With GGA-PBEsol, we obtain for NbCrGe (space group P-62m) (wavelength: 633, thickness: 10) a yellowness b* of 4, a chroma C* of 6, a share of sunlight that a flat surface absorbs of 40 %, a transmittance of daylight through a film 10 nm thick of 11 %, a width of the hyperbolic range of photon energy of 0.00 eV and a contrast of the reflectance between polarisations at 633 nm of 0 points.
With GGA-PBEsol, we obtain for Cd1 Cu2 Nd2 (space group Cmmm) (wavelength: 633, thickness: 10) a yellowness b* of 9, a chroma C* of 9, a share of sunlight that a flat surface absorbs of 37 %, a transmittance of daylight through a film 10 nm thick of 35 %, a width of the hyperbolic range of photon energy of 0.00 eV and a contrast of the reflectance between polarisations at 633 nm of 4 points.
With GGA-PBEsol, we obtain for protactinium monocarbide (space group Fm-3m) (wavelength: 555, thickness: 200) a yellowness b* of -1, a chroma C* of 1, a share of sunlight that a flat surface absorbs of 45 %, a transmittance of daylight through a film 200 nm thick of 0.00 %, a width of the hyperbolic range of photon energy of 0.00 eV and a contrast of the reflectance between polarisations at 555 nm of 0 points.
Calculations on SrPtSn3 (space group I4mm) (wavelength: 827, thickness: 10) with r²SCAN yield a yellowness b* of -1, a chroma C* of 1, a share of sunlight that a flat surface absorbs of 41 %, a transmittance of daylight through a film 10 nm thick of 21 %, a width of the hyperbolic range of photon energy of 0.00 eV and a contrast of the reflectance between polarisations at 827 nm of 10 points.
With r²SCAN, we obtain for Cu1 Dy1 Sn1 (space group P63mc) (wavelength: 231, thickness: 10) a yellowness b* of 8, a chroma C* of 8, a share of sunlight that a flat surface absorbs of 50 %, a transmittance of daylight through a film 10 nm thick of 17 %, a width of the hyperbolic range of photon energy of 0.08 eV and a contrast of the reflectance between polarisations at 231 nm of 4 points.
Calculations on tantalum monoxide (space group Pm-3m) (wavelength: 633, thickness: 10) with r²SCAN yield a yellowness b* of -6, a chroma C* of 8, a share of sunlight that a flat surface absorbs of 44 %, a transmittance of daylight through a film 10 nm thick of 28 %, a width of the hyperbolic range of photon energy of 0.00 eV and a contrast of the reflectance between polarisations at 633 nm of 0 points.
With GGA-PBEsol, we obtain for yttrium nickel borocarbide (space group I4/mmm) (wavelength: 633, thickness: 10) a yellowness b* of -3, a chroma C* of 3, a share of sunlight that a flat surface absorbs of 44 %, a transmittance of daylight through a film 10 nm thick of 23 %, a width of the hyperbolic range of photon energy of 0.00 eV and a contrast of the reflectance between polarisations at 633 nm of 5 points.
Calculations on In2 Sb1 Ti5 (space group I4/mcm) (wavelength: 633, thickness: 10) with r²SCAN yield a yellowness b* of 2, a chroma C* of 3, a share of sunlight that a flat surface absorbs of 46 %, a transmittance of daylight through a film 10 nm thick of 25 %, a width of the hyperbolic range of photon energy of 0.00 eV and a contrast of the reflectance between polarisations at 633 nm of 1 points.
With r²SCAN, we obtain for Se3 Zr2 (space group C2/m) (wavelength: 633, thickness: 10) a yellowness b* of -3, a chroma C* of 8, a share of sunlight that a flat surface absorbs of 56 %, a transmittance of daylight through a film 10 nm thick of 63 %, a width of the hyperbolic range of photon energy of 0.00 eV and a contrast of the reflectance between polarisations at 633 nm of 4 points.
With r²SCAN, we obtain for Au1 Be2 (space group Fd-3m) (wavelength: 633, thickness: 10) a yellowness b* of 3, a chroma C* of 6, a share of sunlight that a flat surface absorbs of 41 %, a transmittance of daylight through a film 10 nm thick of 38 %, a width of the hyperbolic range of photon energy of 0.00 eV and a contrast of the reflectance between polarisations at 633 nm of 0 points.
With GGA-PBEsol, we obtain for SrLa3Te4 (space group Cmmm) (wavelength: 633, thickness: 10) a yellowness b* of -12, a chroma C* of 13, a share of sunlight that a flat surface absorbs of 61 %, a transmittance of daylight through a film 10 nm thick of 75 %, a width of the hyperbolic range of photon energy of 0.00 eV and a contrast of the reflectance between polarisations at 633 nm of 1 points.
Calculations on Cr2AlC MAX phase (space group P63/mmc) (wavelength: 633, thickness: 10) with GGA-PBEsol yield a yellowness b* of -1, a chroma C* of 5, a share of sunlight that a flat surface absorbs of 48 %, a transmittance of daylight through a film 10 nm thick of 24 %, a width of the hyperbolic range of photon energy of 0.00 eV and a contrast of the reflectance between polarisations at 633 nm of 15 points.
With GGA-PBEsol, we obtain for As1 Ca1 Sc3 Se3 (space group Pm-3m) (wavelength: 555, thickness: 200) a yellowness b* of -9, a chroma C* of 9, a share of sunlight that a flat surface absorbs of 59 %, a transmittance of daylight through a film 200 nm thick of 1 %, a width of the hyperbolic range of photon energy of 0.00 eV and a contrast of the reflectance between polarisations at 555 nm of 0 points.
Calculations on Au1 Ca1 P1 (space group P63/mmc) (wavelength: 633, thickness: 10) with GGA-PBEsol yield a yellowness b* of 4, a chroma C* of 4, a share of sunlight that a flat surface absorbs of 55 %, a transmittance of daylight through a film 10 nm thick of 26 %, a width of the hyperbolic range of photon energy of 0.00 eV and a contrast of the reflectance between polarisations at 633 nm of 1 points.
Calculations on Ca7 N2 Sb3 (space group I4/mmm) (wavelength: 633, thickness: 10) with GGA-PBEsol yield a yellowness b* of -9, a chroma C* of 9, a share of sunlight that a flat surface absorbs of 71 %, a transmittance of daylight through a film 10 nm thick of 63 %, a width of the hyperbolic range of photon energy of 0.00 eV and a contrast of the reflectance between polarisations at 633 nm of 2 points.
Calculations on Ge3 Y1 (space group Cmcm) (wavelength: 633, thickness: 10) with GGA-PBEsol yield a yellowness b* of 6, a chroma C* of 6, a share of sunlight that a flat surface absorbs of 33 %, a transmittance of daylight through a film 10 nm thick of 22 %, a width of the hyperbolic range of photon energy of 0.00 eV and a contrast of the reflectance between polarisations at 633 nm of 22 points.
Calculations on Ga1 In2 Na1 (space group P4/mmm) (wavelength: 633, thickness: 10) with GGA-PBEsol yield a yellowness b* of 1, a chroma C* of 1, a share of sunlight that a flat surface absorbs of 12 %, a transmittance of daylight through a film 10 nm thick of 22 %, a width of the hyperbolic range of photon energy of 0.00 eV and a contrast of the reflectance between polarisations at 633 nm of 2 points.
Calculations on La2InSb4 (space group P-4m2) (wavelength: 555, thickness: 200) with GGA-PBEsol yield a yellowness b* of 0.0, a chroma C* of 3, a share of sunlight that a flat surface absorbs of 47 %, a transmittance of daylight through a film 200 nm thick of 0.00 %, a width of the hyperbolic range of photon energy of 0.00 eV and a contrast of the reflectance between polarisations at 555 nm of 3 points.
Calculations on La10Sn4O3 (space group I4/mmm) (wavelength: 555, thickness: 200) with GGA-PBEsol yield a yellowness b* of -1, a chroma C* of 6, a share of sunlight that a flat surface absorbs of 45 %, a transmittance of daylight through a film 200 nm thick of 0.00 %, a width of the hyperbolic range of photon energy of 0.00 eV and a contrast of the reflectance between polarisations at 555 nm of 2 points.
Calculations on Fe1 Mo4 Ta5 (space group R-3m) (wavelength: 633, thickness: 10) with r²SCAN yield a yellowness b* of 3, a chroma C* of 4, a share of sunlight that a flat surface absorbs of 36 %, a transmittance of daylight through a film 10 nm thick of 21 %, a width of the hyperbolic range of photon energy of 0.00 eV and a contrast of the reflectance between polarisations at 633 nm of 1 points.
Calculations on antiperovskite Fe3RhN (wavelength: 5000, thickness: 10) with r²SCAN yield a yellowness b* of -2, a chroma C* of 3, a share of sunlight that a flat surface absorbs of 45 %, a transmittance of daylight through a film 10 nm thick of 22 %, a width of the hyperbolic range of photon energy of 0.00 eV and a contrast of the reflectance between polarisations at 5000 nm of 0 points.
Calculations on Al1 Mn6 Si1 (space group C2/m) (wavelength: 633, thickness: 10) with r²SCAN yield a yellowness b* of 2, a chroma C* of 2, a share of sunlight that a flat surface absorbs of 43 %, a transmittance of daylight through a film 10 nm thick of 20 %, a width of the hyperbolic range of photon energy of 0.00 eV and a contrast of the reflectance between polarisations at 633 nm of 4 points.
With GGA-PBEsol, we obtain for La2 Te1 (space group R-3m) (wavelength: 633, thickness: 10) a yellowness b* of 6, a chroma C* of 12, a share of sunlight that a flat surface absorbs of 50 %, a transmittance of daylight through a film 10 nm thick of 55 %, a width of the hyperbolic range of photon energy of 0.00 eV and a contrast of the reflectance between polarisations at 633 nm of 2 points.
Calculations on Pd2InAl (space group P4/mmm) (wavelength: 555, thickness: 200) with GGA-PBEsol yield a yellowness b* of 1, a chroma C* of 3, a share of sunlight that a flat surface absorbs of 34 %, a transmittance of daylight through a film 200 nm thick of 0.00 %, a width of the hyperbolic range of photon energy of 0.00 eV and a contrast of the reflectance between polarisations at 555 nm of 15 points.
With GGA-PBEsol, we obtain for As1 Au3 Sr2 (space group Fmmm) (wavelength: 1550, thickness: 10) a yellowness b* of 10, a chroma C* of 10, a share of sunlight that a flat surface absorbs of 48 %, a transmittance of daylight through a film 10 nm thick of 35 %, a width of the hyperbolic range of photon energy of 0.00 eV and a contrast of the reflectance between polarisations at 1550 nm of 30 points.
With r²SCAN, we obtain for Ag1 Zn3 (space group P-6m2) (wavelength: 633, thickness: 10) a yellowness b* of 1, a chroma C* of 1, a share of sunlight that a flat surface absorbs of 22 %, a transmittance of daylight through a film 10 nm thick of 15 %, a width of the hyperbolic range of photon energy of 0.00 eV and a contrast of the reflectance between polarisations at 633 nm of 5 points.
Calculations on CaCu6Ge2 (space group P4/mmm) (wavelength: 555, thickness: 200) with GGA-PBEsol yield a yellowness b* of 4, a chroma C* of 4, a share of sunlight that a flat surface absorbs of 33 %, a transmittance of daylight through a film 200 nm thick of 0.00 %, a width of the hyperbolic range of photon energy of 0.00 eV and a contrast of the reflectance between polarisations at 555 nm of 12 points.
Calculations on β-Nb2N (space group P-31m) (wavelength: 747, thickness: 10) with r2SCAN+rVV10 yield a yellowness b* of 2, a chroma C* of 2, a share of sunlight that a flat surface absorbs of 44 %, a transmittance of daylight through a film 10 nm thick of 18 %, a width of the hyperbolic range of photon energy of 0.00 eV and a contrast of the reflectance between polarisations at 747 nm of 13 points.
With GGA-PBEsol, we obtain for ordered Hf0.5Zr0.5TiSb (space group I4mm) (wavelength: 555, thickness: 200) a yellowness b* of 8, a chroma C* of 8, a share of sunlight that a flat surface absorbs of 45 %, a transmittance of daylight through a film 200 nm thick of 0.00 %, a width of the hyperbolic range of photon energy of 0.00 eV and a contrast of the reflectance between polarisations at 555 nm of 8 points.
With r²SCAN, we obtain for Lu3 Pd4 (space group R-3) (wavelength: 633, thickness: 10) a yellowness b* of 5, a chroma C* of 9, a share of sunlight that a flat surface absorbs of 39 %, a transmittance of daylight through a film 10 nm thick of 41 %, a width of the hyperbolic range of photon energy of 0.00 eV and a contrast of the reflectance between polarisations at 633 nm of 7 points.
Calculations on Al8 Co1 Y2 (space group P4/mmm) (wavelength: 633, thickness: 10) with r²SCAN yield a yellowness b* of 1, a chroma C* of 1, a share of sunlight that a flat surface absorbs of 43 %, a transmittance of daylight through a film 10 nm thick of 17 %, a width of the hyperbolic range of photon energy of 0.00 eV and a contrast of the reflectance between polarisations at 633 nm of 4 points.
Calculations on Co2 Ge3 Sc3 (space group Cmcm) (wavelength: 633, thickness: 10) with GGA-PBEsol yield a yellowness b* of 1, a chroma C* of 4, a share of sunlight that a flat surface absorbs of 48 %, a transmittance of daylight through a film 10 nm thick of 29 %, a width of the hyperbolic range of photon energy of 0.00 eV and a contrast of the reflectance between polarisations at 633 nm of 7 points.